Simulation summary

## aqueous scission of the zirconium–oxygen bond in Zr(OH)2F-OZr(OH)3 (a molecular model for ZrO2) by HF in the presence of H3O⁺, microsolvated by 3 additional H2O, c(preassociated etchant) = 1 mol/L, entering ligand first adds to the metal center
ωB97M-V/SMD//B3LYP-D4 results
remark: this method missed its lab check; the change with temperature is unreliable; the metal has fewer neighbors than in many solids, so may react far more easily than its film; the metal may hold too few waters; ωB97M-V's barriers on metals are below measured ones; forms with a further bridge, which can be much lower, were left out
Gibbs energy of activation at 80 °C taken as the largest increase from the reactants or any preceding minimum: 60.4 kJ/mol
base-10 logarithm of the per-bond Eyring rate in s⁻¹ at 80 °C and a pre-associated etchant concentration of 1 mol L⁻¹: 3.9

## hydrolytic Si–N scission mediated by aqueous H3PO4 in a Si(NH2)(OH)2-NH2 cluster representing silicon nitride, associative pathway, 3 additional explicit waters, etchant concentration 1 mol/L
ωB97M-V/SMD//B3LYP-D4 results
remark: this method missed its lab check; the change with temperature is unreliable; ωB97M-V's Si-N barriers are far below those from measured etch rates
Gibbs energy of activation at 80 °C taken as the largest increase from the reactants or any preceding minimum: 30.2 kJ/mol
base-10 logarithm of the per-bond Eyring rate in s⁻¹ at 80 °C and an etchant concentration of 1 mol L⁻¹: 8.4
Gibbs energy of activation at 160 °C taken as the largest increase from the reactants or any preceding minimum: 30.0 kJ/mol
base-10 logarithm of the per-bond Eyring rate in s⁻¹ at 160 °C and an etchant concentration of 1 mol L⁻¹: 9.3

## the aqueous cleavage of the B-N bond of B(OH)2-NHSiH3 (a cluster model of SiBN) by HF2⁻, 3 further explicit waters, etchant at 1 mol/L, associative path
ωB97M-V/SMD//B3LYP-D4 results
remark: this method missed its lab check; the change with temperature is unreliable
Gibbs energy of activation at 80 °C taken as the largest increase from the reactants or any preceding minimum: 76.8 kJ/mol
base-10 logarithm of the per-bond Eyring rate in s⁻¹ at 80 °C and an etchant concentration of 1 mol L⁻¹: 1.5

## the aqueous cleavage of the Si-Si bond of Si(SiH3)F2-SiH3 (a cluster model of silicon) by water (helped by NH3), 3 further explicit waters, etchant at 1 mol/L, associative path
ωB97M-V/SMD//B3LYP-D4 results
remark: this method missed its lab check; the change with temperature is unreliable
Gibbs energy of activation at 80 °C taken as the largest increase from the reactants or any preceding minimum: 45.1 kJ/mol
base-10 logarithm of the per-bond Eyring rate in s⁻¹ at 80 °C and an etchant concentration of 1 mol L⁻¹: 6.2

## aqueous-phase Si-C bond scission by acidic hydrolysis (H3O⁺) in the Si(OH)F2-CH2SiH3 cluster model of SiC or SiCO, associative pathway, 3 additional explicit waters, etchant concentration 1 mol/L
ωB97M-V/SMD//B3LYP-D4 results
remark: this method missed its lab check; the change with temperature is unreliable; probably too high, as the hydronium must stay beside the bond
Gibbs energy of activation at 80 °C taken as the largest increase from the reactants or any preceding minimum: 200.4 kJ/mol
base-10 logarithm of the per-bond Eyring rate in s⁻¹ at 80 °C and an etchant concentration of 1 mol L⁻¹: -16.8
Gibbs energy of activation at 160 °C taken as the largest increase from the reactants or any preceding minimum: 218.0 kJ/mol
base-10 logarithm of the per-bond Eyring rate in s⁻¹ at 160 °C and an etchant concentration of 1 mol L⁻¹: -13.3

## the aqueous cleavage of the Si-O bond of Si(CH3)2(OSi(CH3)3)-OSi(CH3)3 by acid hydrolysis with H3O⁺, 3 further explicit waters, etchant at 1 mol/L, direct path with no adduct
ωB97M-V/SMD//B3LYP-D4 results
remark: this method missed its lab check; the change with temperature is unreliable; the vibrations don't confirm a saddle; probably too high, as the hydronium must stay beside the bond
Gibbs energy of activation at 80 °C taken as the largest increase from the reactants or any preceding minimum: 98.4 kJ/mol
base-10 logarithm of the per-bond Eyring rate in s⁻¹ at 80 °C and an etchant concentration of 1 mol L⁻¹: -1.7
Gibbs energy of activation at 160 °C taken as the largest increase from the reactants or any preceding minimum: 114.0 kJ/mol
base-10 logarithm of the per-bond Eyring rate in s⁻¹ at 160 °C and an etchant concentration of 1 mol L⁻¹: -0.8

## Si nitride Si-N bond cleavage by HF + H3O⁺ (SiF3-NHSi(OH)3 cluster, water as solvent), 3 additional explicit water molecules, 1 M preassociated etchant, associative pathway
ωB97M-V/SMD//B3LYP-D4 results
remark: this method missed its lab check; the change with temperature is unreliable; ωB97M-V's Si-N barriers are far below those from measured etch rates
Gibbs energy of activation at 80 °C taken as the largest increase from the reactants or any preceding minimum: 47.2 kJ/mol
base-10 logarithm of the per-bond Eyring rate in s⁻¹ at 80 °C and a pre-associated etchant concentration of 1 mol L⁻¹: 5.9

## HO2⁻-mediated Ge–Ge bond oxidation of the Ge model cluster GeH2(GeH3)–GeH3 in water, concerted oxidation with 3 additional explicit waters, etchant concentration 1 mol L⁻¹
ωB97M-V/SMD//B3LYP-D4 results
remark: this method missed its lab check; the change with temperature is unreliable; probably too high, as this functional overestimates saddles with a long O-O bond; ωB97M-V's barriers for Ge and SiGe are far above those from measured etch rates
Gibbs energy of activation at 80 °C taken as the largest increase from the reactants or any preceding minimum: 130.1 kJ/mol
base-10 logarithm of the per-bond Eyring rate in s⁻¹ at 80 °C and an etchant concentration of 1 mol L⁻¹: -6.4